DFT results

HSE06+D3(BJ) gives In9AlGa2Te3Se9 (P31m) (remark: doubtful: it includes the strain energy of another functional's geometry) a mixing enthalpy with respect to P3m1 In3GaTeSe3 and P3m1 In3AlTeSe3 of -1.160 meV per atom.